Fe₅Si₂B (I4/mcm, #140) was studied in DFT-r2SCAN, where its CIELAB chroma C*ab equals 4, its L* colour parameter equals 77.6, its red–green coordinate a* equals 0.00, its CIE b* equals 4, its minimum ħω_p over polarizations equals 1.26 eV and its second-largest principal plasma energy ħω_p as a fraction of the largest equals 0.95. Within r²SCAN+rVV10, Fe5Al6 (I4/mmm) is found to have an E_form of -0.2 eV per atom. manganese diantimonide (MnSb₂) (I4/mcm, #140) was studied in phonons alone in PBEsol, with the spins held in order, at 300 K (remark: relaxed again to a c axis 7% shorter than its try's), where its phonon-limited electron mean free path at 300 K equals 3.3 nm and its phonon contribution to the electrical resistivity at 300 K equals 77.00 μΩ cm. Tb3PdGe3 (C2/m) was studied in DFT-r2SCAN, where its cell volume per atom equals 21 Å³/atom.